Calculated properties

Compound; Symmetry; Functional; Electronic DOS in a window of about ±0.2 eV centered on the Fermi energy [states/eV per atom]
Sc2Pd3ZnSi4; P-4m2; HISS; 0.227